First-principles data

Compound, Space group, Theory, Remark, Result
La8Ti7SnRuSb7O48, P312, r2SCAN, -, energy of formation -2.75 eV per atom
Al2CS(110) surface, Pna21, r2SCAN, may be polar, surface energy 1.44 J/m²